Computed values

With PBEsol + Boltzmann transport with a constant mean free path, we obtain for InTaS2 (P-6m2) (r2SCAN structure) (remark: not checked against measurements) a three-axis-averaged transverse orbital Δρ/ρ(0) at Bℓ = 100 T nm (ℓ the mean free path) of 1.1 %, a three-axis-averaged transverse orbital Δρ/ρ(0) at Bℓ = 1000 T nm (ℓ the mean free path) of 34 %, an orbital Δρ_∥/ρ_0 averaged over three axes at Bℓ = 100 T·nm of 0.34 % and an orbital Δρ_∥/ρ_0 averaged over three axes at Bℓ = 1000 T·nm of 6.8 %.

Calculations on cubic CuTe₂ (Pa-3) (relaxed using the r2SCAN functional) with PBEsol + Boltzmann transport with a constant mean free path (remark: not checked against measurements) yield a three-axis-averaged transverse orbital Δρ/ρ(0) at Bℓ = 100 T nm (ℓ the mean free path) of 1.9 %, a three-axis-averaged transverse orbital Δρ/ρ(0) at Bℓ = 1000 T nm (ℓ the mean free path) of 54 %, an orbital Δρ_∥/ρ_0 averaged over three axes at Bℓ = 100 T·nm of 0.97 % and an orbital Δρ_∥/ρ_0 averaged over three axes at Bℓ = 1000 T·nm of 13 %.

With HSE06 + Boltzmann transport with a constant mean free path, we obtain for ZrAl3-type Pd3Tl (I4/mmm) (r2SCAN structure) (remark: not checked against measurements) a three-axis-averaged transverse orbital Δρ/ρ(0) at Bℓ = 100 T nm (ℓ the mean free path) of 3.5 %, a three-axis-averaged transverse orbital Δρ/ρ(0) at Bℓ = 1000 T nm (ℓ the mean free path) of 92 %, an orbital Δρ_∥/ρ_0 averaged over three axes at Bℓ = 100 T·nm of 2.2 % and an orbital Δρ_∥/ρ_0 averaged over three axes at Bℓ = 1000 T·nm of 58 %.

Calculations on orthorhombic YNiSn (Pnma) (crystal structure from r2SCAN, cell edges b, a, c in order of increasing length) with HSE06 + Boltzmann transport with a constant mean free path (remark: not checked against measurements) yield a three-axis-averaged transverse orbital Δρ/ρ(0) at Bℓ = 100 T nm (ℓ the mean free path) of 2.1 %, a three-axis-averaged transverse orbital Δρ/ρ(0) at Bℓ = 1000 T nm (ℓ the mean free path) of 45 %, an orbital Δρ_∥/ρ_0 averaged over three axes at Bℓ = 100 T·nm of 1.3 % and an orbital Δρ_∥/ρ_0 averaged over three axes at Bℓ = 1000 T·nm of 24 %.

With HSE06 + Boltzmann transport with a constant mean free path, we obtain for orthorhombic CaNiIn₄ (Cmcm) (r2SCAN-optimized geometry with lattice parameters a < c < b) (remark: not checked against measurements) a three-axis-averaged transverse orbital Δρ/ρ(0) at Bℓ = 100 T nm (ℓ the mean free path) of 3.1 %, a three-axis-averaged transverse orbital Δρ/ρ(0) at Bℓ = 1000 T nm (ℓ the mean free path) of 67 %, an orbital Δρ_∥/ρ_0 averaged over three axes at Bℓ = 100 T·nm of 1.2 % and an orbital Δρ_∥/ρ_0 averaged over three axes at Bℓ = 1000 T·nm of 17 %.

Calculations on MgGa (I41/a) (r2SCAN structure) with HSE06 + Boltzmann transport with a constant mean free path (remark: not checked against measurements) yield a three-axis-averaged transverse orbital Δρ/ρ(0) at Bℓ = 100 T nm (ℓ the mean free path) of 3.5 %, a three-axis-averaged transverse orbital Δρ/ρ(0) at Bℓ = 1000 T nm (ℓ the mean free path) of 63 %, an orbital Δρ_∥/ρ_0 averaged over three axes at Bℓ = 100 T·nm of 2.1 % and an orbital Δρ_∥/ρ_0 averaged over three axes at Bℓ = 1000 T·nm of 29 %.

Calculations on tetragonal LaCuSb₂ (P4/nmm) (relaxed using the r2SCAN functional) with PBEsol + Boltzmann transport with a constant mean free path (remark: not checked against measurements; without dispersion, so weakly bound layers or chains may lie too far apart) yield a three-axis-averaged transverse orbital Δρ/ρ(0) at Bℓ = 100 T nm (ℓ the mean free path) of 2.4 %, a three-axis-averaged transverse orbital Δρ/ρ(0) at Bℓ = 1000 T nm (ℓ the mean free path) of 68 %, an orbital Δρ_∥/ρ_0 averaged over three axes at Bℓ = 100 T·nm of 1.4 % and an orbital Δρ_∥/ρ_0 averaged over three axes at Bℓ = 1000 T·nm of 27 %.

Calculations on LuNiAl2 (Cmcm) (r2SCAN structure, axes a < c < b) with HSE06 + Boltzmann transport with a constant mean free path (remark: not checked against measurements) yield a three-axis-averaged transverse orbital Δρ/ρ(0) at Bℓ = 100 T nm (ℓ the mean free path) of 1.0 %, a three-axis-averaged transverse orbital Δρ/ρ(0) at Bℓ = 1000 T nm (ℓ the mean free path) of 24 %, an orbital Δρ_∥/ρ_0 averaged over three axes at Bℓ = 100 T·nm of 0.45 % and an orbital Δρ_∥/ρ_0 averaged over three axes at Bℓ = 1000 T·nm of 9.0 %.

Calculations on orthorhombic SrPdIn₂ (Cmcm) (r2SCAN-optimized geometry with lattice parameters a < c < b) with HSE06 + Boltzmann transport with a constant mean free path (remark: not checked against measurements) yield a three-axis-averaged transverse orbital Δρ/ρ(0) at Bℓ = 100 T nm (ℓ the mean free path) of 2.8 %, a three-axis-averaged transverse orbital Δρ/ρ(0) at Bℓ = 1000 T nm (ℓ the mean free path) of 50 %, an orbital Δρ_∥/ρ_0 averaged over three axes at Bℓ = 100 T·nm of 0.83 % and an orbital Δρ_∥/ρ_0 averaged over three axes at Bℓ = 1000 T·nm of 17 %.

With r2SCAN + Boltzmann transport with a constant mean free path, we obtain for hexagonal Zr₅AgSb₃ (P6₃/mcm) (relaxed using the r2SCAN functional) (remark: not checked against measurements) a three-axis-averaged transverse orbital Δρ/ρ(0) at Bℓ = 100 T nm (ℓ the mean free path) of 3.2 %, a three-axis-averaged transverse orbital Δρ/ρ(0) at Bℓ = 1000 T nm (ℓ the mean free path) of 66 %, an orbital Δρ_∥/ρ_0 averaged over three axes at Bℓ = 100 T·nm of 1.4 % and an orbital Δρ_∥/ρ_0 averaged over three axes at Bℓ = 1000 T·nm of 22 %.

Calculations on fluorite-type ScH2 (Fm-3m) (r2SCAN structure) with LAK + Boltzmann transport with a constant mean free path (remark: not checked against measurements) yield a three-axis-averaged transverse orbital Δρ/ρ(0) at Bℓ = 100 T nm (ℓ the mean free path) of 0.047 %, a three-axis-averaged transverse orbital Δρ/ρ(0) at Bℓ = 1000 T nm (ℓ the mean free path) of 4.2 %, an orbital Δρ_∥/ρ_0 averaged over three axes at Bℓ = 100 T·nm of 0.058 % and an orbital Δρ_∥/ρ_0 averaged over three axes at Bℓ = 1000 T·nm of 4.9 %.

Calculations on orthorhombic SrPdIn₄ (Cmcm) (r2SCAN-optimized geometry with lattice parameters a < c < b) with LAK + Boltzmann transport with a constant mean free path (remark: not checked against measurements) yield a three-axis-averaged transverse orbital Δρ/ρ(0) at Bℓ = 100 T nm (ℓ the mean free path) of 3.7 %, a three-axis-averaged transverse orbital Δρ/ρ(0) at Bℓ = 1000 T nm (ℓ the mean free path) of 72 %, an orbital Δρ_∥/ρ_0 averaged over three axes at Bℓ = 100 T·nm of 1.4 % and an orbital Δρ_∥/ρ_0 averaged over three axes at Bℓ = 1000 T·nm of 21 %.

Calculations on hexagonal ZrIr₃B₄ (P6₃/m) (relaxed using the r2SCAN functional) with PBEsol + Boltzmann transport with a constant mean free path (remark: not checked against measurements) yield a three-axis-averaged transverse orbital Δρ/ρ(0) at Bℓ = 100 T nm (ℓ the mean free path) of 0.82 %, a three-axis-averaged transverse orbital Δρ/ρ(0) at Bℓ = 1000 T nm (ℓ the mean free path) of 31 %, an orbital Δρ_∥/ρ_0 averaged over three axes at Bℓ = 100 T·nm of 0.53 % and an orbital Δρ_∥/ρ_0 averaged over three axes at Bℓ = 1000 T·nm of 19 %.

Calculations on trigonal Pt₂Ga₃ (P-3m1) (relaxed using the r2SCAN functional) with HSE06 + Boltzmann transport with a constant mean free path (remark: not checked against measurements) yield a three-axis-averaged transverse orbital Δρ/ρ(0) at Bℓ = 100 T nm (ℓ the mean free path) of 0.72 %, a three-axis-averaged transverse orbital Δρ/ρ(0) at Bℓ = 1000 T nm (ℓ the mean free path) of 23 %, an orbital Δρ_∥/ρ_0 averaged over three axes at Bℓ = 100 T·nm of 0.37 % and an orbital Δρ_∥/ρ_0 averaged over three axes at Bℓ = 1000 T·nm of 9.1 %.

Calculations on SrPtAs (P63/mmc) (r2SCAN structure) with r2SCAN + Boltzmann transport with a constant mean free path (remark: not checked against measurements) yield a three-axis-averaged transverse orbital Δρ/ρ(0) at Bℓ = 100 T nm (ℓ the mean free path) of 0.33 %, a three-axis-averaged transverse orbital Δρ/ρ(0) at Bℓ = 1000 T nm (ℓ the mean free path) of 13 %, an orbital Δρ_∥/ρ_0 averaged over three axes at Bℓ = 100 T·nm of 0.11 % and an orbital Δρ_∥/ρ_0 averaged over three axes at Bℓ = 1000 T·nm of 2.4 %.

Calculations on orthorhombic Lu₂Ni₃Si₅ (Ibam) (r2SCAN-optimized geometry with lattice parameters c < a < b) with LAK + Boltzmann transport with a constant mean free path (remark: not checked against measurements) yield a three-axis-averaged transverse orbital Δρ/ρ(0) at Bℓ = 100 T nm (ℓ the mean free path) of 4.3 %, a three-axis-averaged transverse orbital Δρ/ρ(0) at Bℓ = 1000 T nm (ℓ the mean free path) of 95 %, an orbital Δρ_∥/ρ_0 averaged over three axes at Bℓ = 100 T·nm of 2.1 % and an orbital Δρ_∥/ρ_0 averaged over three axes at Bℓ = 1000 T·nm of 34 %.

With LAK + Boltzmann transport with a constant mean free path, we obtain for C15 ZrMo₂ (Fd-3m) (relaxed using the r2SCAN functional) (remark: not checked against measurements) a three-axis-averaged transverse orbital Δρ/ρ(0) at Bℓ = 100 T nm (ℓ the mean free path) of 0.51 %, a three-axis-averaged transverse orbital Δρ/ρ(0) at Bℓ = 1000 T nm (ℓ the mean free path) of 23 %, an orbital Δρ_∥/ρ_0 averaged over three axes at Bℓ = 100 T·nm of 0.12 % and an orbital Δρ_∥/ρ_0 averaged over three axes at Bℓ = 1000 T·nm of 4.3 %.

With r2SCAN + Boltzmann transport with a constant mean free path, we obtain for rhombohedral Y₂Rh₃Ge (R-3m) (relaxed using the r2SCAN functional) (remark: not checked against measurements) a three-axis-averaged transverse orbital Δρ/ρ(0) at Bℓ = 100 T nm (ℓ the mean free path) of 0.71 %, a three-axis-averaged transverse orbital Δρ/ρ(0) at Bℓ = 1000 T nm (ℓ the mean free path) of 25 %, an orbital Δρ_∥/ρ_0 averaged over three axes at Bℓ = 100 T·nm of 0.44 % and an orbital Δρ_∥/ρ_0 averaged over three axes at Bℓ = 1000 T·nm of 19 %.

Calculations on orthorhombic LaIrIn₂ (Cmcm) (r2SCAN-optimized geometry with lattice parameters a < c < b) with LAK + Boltzmann transport with a constant mean free path (remark: not checked against measurements) yield a three-axis-averaged transverse orbital Δρ/ρ(0) at Bℓ = 100 T nm (ℓ the mean free path) of 1.5 %, a three-axis-averaged transverse orbital Δρ/ρ(0) at Bℓ = 1000 T nm (ℓ the mean free path) of 40 %, an orbital Δρ_∥/ρ_0 averaged over three axes at Bℓ = 100 T·nm of 0.57 % and an orbital Δρ_∥/ρ_0 averaged over three axes at Bℓ = 1000 T·nm of 16 %.

Calculations on Ba2Bi3 (Immm) (r2SCAN structure, axes a < b < c) with HSE06 + Boltzmann transport with a constant mean free path (remark: not checked against measurements; without dispersion, so weakly bound layers or chains may lie too far apart) yield a three-axis-averaged transverse orbital Δρ/ρ(0) at Bℓ = 100 T nm (ℓ the mean free path) of 2.6 %, a three-axis-averaged transverse orbital Δρ/ρ(0) at Bℓ = 1000 T nm (ℓ the mean free path) of 57 %, an orbital Δρ_∥/ρ_0 averaged over three axes at Bℓ = 100 T·nm of 1.5 % and an orbital Δρ_∥/ρ_0 averaged over three axes at Bℓ = 1000 T·nm of 28 %.

With PBEsol + Boltzmann transport with a constant mean free path, we obtain for orthorhombic V₃CAs (Cmcm) (r2SCAN-optimized geometry with lattice parameters a < c < b) (remark: not checked against measurements) a three-axis-averaged transverse orbital Δρ/ρ(0) at Bℓ = 100 T nm (ℓ the mean free path) of 2.3 %, a three-axis-averaged transverse orbital Δρ/ρ(0) at Bℓ = 1000 T nm (ℓ the mean free path) of 41 %, an orbital Δρ_∥/ρ_0 averaged over three axes at Bℓ = 100 T·nm of 1.0 % and an orbital Δρ_∥/ρ_0 averaged over three axes at Bℓ = 1000 T·nm of 18 %.

Calculations on rock-salt TiC (relaxed using the r2SCAN functional) with HSE06 + Boltzmann transport with a constant mean free path (remark: not checked against measurements) yield a three-axis-averaged transverse orbital Δρ/ρ(0) at Bℓ = 100 T nm (ℓ the mean free path) of 1.0 %, a three-axis-averaged transverse orbital Δρ/ρ(0) at Bℓ = 1000 T nm (ℓ the mean free path) of 51 %, an orbital Δρ_∥/ρ_0 averaged over three axes at Bℓ = 100 T·nm of 0.088 % and an orbital Δρ_∥/ρ_0 averaged over three axes at Bℓ = 1000 T·nm of 1.6 %.

Calculations on cubic Sr₂Rh (Fm-3m) (relaxed using the r2SCAN functional) with r2SCAN+SOC + Boltzmann transport with a constant mean free path (remark: not checked against measurements; the lattice has imaginary phonons at 295 K in one or more functionals) yield a three-axis-averaged transverse orbital Δρ/ρ(0) at Bℓ = 100 T nm (ℓ the mean free path) of 0.37 %, a three-axis-averaged transverse orbital Δρ/ρ(0) at Bℓ = 1000 T nm (ℓ the mean free path) of 23 %, an orbital Δρ_∥/ρ_0 averaged over three axes at Bℓ = 100 T·nm of 0.63 % and an orbital Δρ_∥/ρ_0 averaged over three axes at Bℓ = 1000 T·nm of 28 %.

With r2SCAN+SOC + Boltzmann transport with a constant mean free path, we obtain for hexagonal CaGaSn (P6₃/mmc) (relaxed using the r2SCAN functional) (remark: not checked against measurements) a three-axis-averaged transverse orbital Δρ/ρ(0) at Bℓ = 100 T nm (ℓ the mean free path) of 2.8 %, a three-axis-averaged transverse orbital Δρ/ρ(0) at Bℓ = 1000 T nm (ℓ the mean free path) of 74 %, an orbital Δρ_∥/ρ_0 averaged over three axes at Bℓ = 100 T·nm of 0.24 % and an orbital Δρ_∥/ρ_0 averaged over three axes at Bℓ = 1000 T·nm of 3.2 %.

Calculations on tetragonal Ta₃B₂ (P4/mbm) (relaxed using the r2SCAN functional) with LAK + Boltzmann transport with a constant mean free path (remark: not checked against measurements) yield a three-axis-averaged transverse orbital Δρ/ρ(0) at Bℓ = 100 T nm (ℓ the mean free path) of 1.6 %, a three-axis-averaged transverse orbital Δρ/ρ(0) at Bℓ = 1000 T nm (ℓ the mean free path) of 36 %, an orbital Δρ_∥/ρ_0 averaged over three axes at Bℓ = 100 T·nm of 0.47 % and an orbital Δρ_∥/ρ_0 averaged over three axes at Bℓ = 1000 T·nm of 6.8 %.

With HSE06 + Boltzmann transport with a constant mean free path, we obtain for orthorhombic BaPd₄B (Pnma) (crystal structure from r2SCAN, cell edges b, a, c in order of increasing length) (remark: not checked against measurements) a three-axis-averaged transverse orbital Δρ/ρ(0) at Bℓ = 100 T nm (ℓ the mean free path) of 4.5 %, a three-axis-averaged transverse orbital Δρ/ρ(0) at Bℓ = 1000 T nm (ℓ the mean free path) of 110 %, an orbital Δρ_∥/ρ_0 averaged over three axes at Bℓ = 100 T·nm of 2.4 % and an orbital Δρ_∥/ρ_0 averaged over three axes at Bℓ = 1000 T·nm of 38 %.

Calculations on orthorhombic W₂NiB₂ (Immm) (r2SCAN-relaxed structure, a < b < c) with HSE06 + Boltzmann transport with a constant mean free path (remark: not checked against measurements) yield a three-axis-averaged transverse orbital Δρ/ρ(0) at Bℓ = 100 T nm (ℓ the mean free path) of 3.8 %, a three-axis-averaged transverse orbital Δρ/ρ(0) at Bℓ = 1000 T nm (ℓ the mean free path) of 87 %, an orbital Δρ_∥/ρ_0 averaged over three axes at Bℓ = 100 T·nm of 1.8 % and an orbital Δρ_∥/ρ_0 averaged over three axes at Bℓ = 1000 T·nm of 30 %.

With r2SCAN+SOC + Boltzmann transport with a constant mean free path, we obtain for cubic SrPtGe (P2₁3) (relaxed using the r2SCAN functional) (remark: not checked against measurements) a three-axis-averaged transverse orbital Δρ/ρ(0) at Bℓ = 100 T nm (ℓ the mean free path) of 1.2 %, a three-axis-averaged transverse orbital Δρ/ρ(0) at Bℓ = 1000 T nm (ℓ the mean free path) of 45 %, an orbital Δρ_∥/ρ_0 averaged over three axes at Bℓ = 100 T·nm of 0.43 % and an orbital Δρ_∥/ρ_0 averaged over three axes at Bℓ = 1000 T·nm of 6.5 %.

Calculations on Re7B3 (P63mc) (r2SCAN structure) with r2SCAN + Boltzmann transport with a constant mean free path (remark: not checked against measurements) yield a three-axis-averaged transverse orbital Δρ/ρ(0) at Bℓ = 100 T nm (ℓ the mean free path) of 2.0 %, a three-axis-averaged transverse orbital Δρ/ρ(0) at Bℓ = 1000 T nm (ℓ the mean free path) of 48 %, an orbital Δρ_∥/ρ_0 averaged over three axes at Bℓ = 100 T·nm of 0.72 % and an orbital Δρ_∥/ρ_0 averaged over three axes at Bℓ = 1000 T·nm of 14 %.

Calculations on B2 LuZn (Pm-3m) (relaxed using the r2SCAN functional) with HSE06 + Boltzmann transport with a constant mean free path (remark: not checked against measurements) yield a three-axis-averaged transverse orbital Δρ/ρ(0) at Bℓ = 100 T nm (ℓ the mean free path) of 1.3 %, a three-axis-averaged transverse orbital Δρ/ρ(0) at Bℓ = 1000 T nm (ℓ the mean free path) of 22 %, an orbital Δρ_∥/ρ_0 averaged over three axes at Bℓ = 100 T·nm of 0.25 % and an orbital Δρ_∥/ρ_0 averaged over three axes at Bℓ = 1000 T·nm of 5.2 %.

Calculations on tetragonal CaNi₂Si₂ (I4/mmm) (relaxed using the r2SCAN functional) with LAK + Boltzmann transport with a constant mean free path (remark: not checked against measurements) yield a three-axis-averaged transverse orbital Δρ/ρ(0) at Bℓ = 100 T nm (ℓ the mean free path) of 1.2 %, a three-axis-averaged transverse orbital Δρ/ρ(0) at Bℓ = 1000 T nm (ℓ the mean free path) of 31 %, an orbital Δρ_∥/ρ_0 averaged over three axes at Bℓ = 100 T·nm of 0.61 % and an orbital Δρ_∥/ρ_0 averaged over three axes at Bℓ = 1000 T·nm of 16 %.

Calculations on tetragonal KNb₄O₆ (P4/mmm) (relaxed using the r2SCAN functional) with HSE06 + Boltzmann transport with a constant mean free path (remark: not checked against measurements) yield a three-axis-averaged transverse orbital Δρ/ρ(0) at Bℓ = 100 T nm (ℓ the mean free path) of 0.32 %, a three-axis-averaged transverse orbital Δρ/ρ(0) at Bℓ = 1000 T nm (ℓ the mean free path) of 14 %, an orbital Δρ_∥/ρ_0 averaged over three axes at Bℓ = 100 T·nm of 0.079 % and an orbital Δρ_∥/ρ_0 averaged over three axes at Bℓ = 1000 T·nm of 3.2 %.